Computed values

LAK run on Ca1 Mn1 O6 W1 (space group P312, No. 149) finished: max. atomic spin moment m_s = 2.885 Bohr magnetons
SevenNet-l3i5 (machine-learned potential) run on lithium orthomolybdate (Li2MoO4) (space group Fd-3m, No. 227) finished: bulk modulus = 72 GPa